With HSE06, we obtain for S substituting for Te (next to 4 Cd) in Cd3Hg2Te5 (Cm) (1 in 15) (remark: doubtful: it includes the strain energy of another functional's geometry) a substitution energy of -0.10 eV.

With PBEsol+D3(BJ), we obtain for a Bi-on-Se substitution (Bi_{Se}) (site 6 of 7) in Sn3GeSSe7 (P3m1) (1 in 21) (remark: doubtful: it includes the strain energy of another functional's geometry) a substitution energy of 1.02 eV.

With r²SCAN+SOC, we obtain for a Na-on-Mg substitution (Na_{Mg}) in MgIn2Po4 (I-4) (1 in 5) (remark: doubtful: it includes the strain energy of another functional's geometry) a substitution energy of 0.17 eV.

Calculations on a Nb-on-Zr substitution (Nb_{Zr}) in AlB2-type zirconium boride (1 in 8) with PET-OMAD-S (machine-learned potential) yield a substitution energy of 0.74 eV.

Calculations on a P-on-O substitution (P_{O}) in RaPdO2 (Cmcm) (1 in 16) with r²SCAN+D3(BJ) (remark: doubtful: it includes the strain energy of another functional's geometry) yield a substitution energy of 3.19 eV.

With rVV10, we obtain for a Si-on-As substitution (Si_{As}) in FrRb2Ag3As2 (R-3m) (1 in 8) a substitution energy of 1.93 eV.

With MACE-MPA-0 (machine-learned potential), we obtain for a C-on-N substitution (C_{N}) (next to 4 Ti and 2 Zr) in ZrTi3N4 (I4/mmm) (1 in 16) a substitution energy of 1.42 eV.

With HSE06, we obtain for a N-on-Si substitution (N_{Si}) (site 2 of 4) in SnSi2 (P2/m) (1 in 16) (remark: doubtful: it includes the strain energy of another functional's geometry) a substitution energy of 1.51 eV.